{"formula": "tetragonal zinc thioaluminate (ZnAl2S4)", "sg": "I-4", "case": "(110) surface plane, terminated by a half-occupied layer of AlS2, with ZnAlS2 beneath, from the bulk band edges", "xc": "HSE06 hybrid DFT", "ionization potential [eV]": 8.00}
{"formula": "rhombohedral Ga3VO7", "sg": "R3m", "case": "(11-20) surface plane, GaO-terminated, with O beneath, from the bulk band edges", "xc": "r2SCAN meta-GGA", "ionization potential [eV]": 8.31}
{"formula": "orthorhombic yttrium oxyfluoride (YOF)", "sg": "Pnma", "case": "(100) surface plane, F-terminated, with Y beneath, from the bulk band edges", "xc": "HSE06 hybrid DFT", "ionization potential [eV]": 6.37}
{"formula": "monoclinic BiTa3O9", "sg": "P2_1/m", "case": "(10-2) surface plane, terminated by 2 O, with 2 O and O beneath, from the bulk band edges", "xc": "HSE06 hybrid DFT", "ionization potential [eV]": 7.97}
{"formula": "orthorhombic cesium tetrathiomolybdate (Cs2MoS4)", "sg": "Pnma", "case": "(001) surface plane, Cs-terminated, with 2 S beneath, from the bulk band edges", "xc": "r²SCAN+rVV10", "ionization potential [eV]": 5.21}
{"formula": "orthorhombic chromium(II) orthosilicate (Cr2SiO4)", "sg": "Fddd", "case": "(001) surface plane, terminated by 2 O, with Cr2Si beneath, from the bulk band edges", "xc": "HSE06 hybrid DFT", "ionization potential [eV]": 6.36}
{"formula": "rhombohedral La2MgVO6", "sg": "R-3", "case": "(0001) surface plane, terminated by a half-occupied layer of Mg, with LaO3 beneath, from the bulk band edges", "xc": "HSE06 hybrid DFT", "ionization potential [eV]": 3.96}
{"formula": "orthorhombic YCrWO6", "sg": "Pna2_1", "case": "(100) surface plane, terminated by a half-occupied layer of O, with a half-occupied layer of O, WO, Cr, O, Y, 2 O, 2 O, Y, O, Cr, WO, 2 O, 2 O and WO beneath, from the bulk band edges", "xc": "HSE06 hybrid DFT", "ionization potential [eV]": 8.42}